Calculated properties

We ran r²SCAN+rVV10 on an otherwise bare anatase TiO₂(001) slab carrying 10.9 adsorbed HBr per nm² (1.28 nm² cell) (remark: a lower structure may exist; a rebuilt layer, which a real surface needn't reach; from a provisional projection; the starting surface has a lower form) and found that its mean ICOHP for H-O pairs where the added H binds to 1 O is -8.79 eV and its ICOBI bond index of the H–O bonds, averaged over added H with O coordination number 1 is 0.71.
When pristine rutile SnO₂(110) after adsorption of 2.3 HBr/nm² (1.29 nm² cell) is calculated with r²SCAN+rVV10 (remark: from a provisional projection; sensitive to the slab's thickness), the mean ICOHP for H-O pairs where the added H binds to 1 O is -8.98 eV and the ICOBI bond index of the H–O bonds, averaged over added H with O coordination number 1 is 0.74.
We ran r²SCAN+rVV10 on HF-modified α-Al₂O₃(11̄02) (0.8 molecules/nm² adsorbed on the bare surface) (1.22 nm² cell) (remark: from a provisional projection) and found that its mean ICOHP for H-O pairs where the added H binds to 1 O is -9.10 eV and its ICOBI bond index of the H–O bonds, averaged over added H with O coordination number 1 is 0.72.